First-principles data

N on Si's site with added H near the interface of nitrided SiO2 on 4H-SiC(11-20), 2.3 Å into the 4H-SiC from interface 1 by DFT-r2SCAN (remark: one site in one model; includes a wider rearrangement of the stack; the passivant doesn't stay bonded at the defect; not checked against measurements) => Eb (positive = bound) vs. H_i at 6.8 Å depth in 4H-SiC, EF = (EV + EC)/2 of 4H-SiC 3.14 eV, Eb (positive = bound) vs. H_i at 6.8 Å depth in 4H-SiC, EF = E_CBM of 4H-SiC 2.07 eV